Formula & Case & Method & Remark & Result \\
\hline
a-SiO$_2$ (4.1 OH/nm²) & reaction O-H* + HfCp(NMe2)3 → O-Hf(C5H5)(NMe2)2* + HNMe2 (HfCp(NMe2)3 = (cyclopentadienyl)tris(dimethylamido)hafnium) at a full inhibitor layer of butanoic acid (bound by nPrCOOH + OH* → C4H7O2* + H2O; 3.4 per nm²), A = 1.45 nm² per cell & ωB97M-V//r²SCAN+rVV10 & not checked against measurements; one patch of a glass that a learned potential made; the separated products may be too high; the slab has a lower form & reaction energy including product desorption, relative to the separated reactants -0.28 eV \\
amorphous InGaZnO_x (In/Ga/Zn molar ratio 2/1/2) & O atom (bonded to 3 In; 3.22 Å from the defect) at interstitial H (charge +1; as a hydroxyl; nearest metals Ga at 2.3 Å, Ga at 2.3 Å, Zn at 2.7 Å, In at 2.8 Å and Zn at 3.0 Å) & LAK on r²SCAN geometries & such values missed their lab check; a learned potential made the glass; the sign means little, as η is near 1 & ¹⁷O C_Q 3.79 MHz \\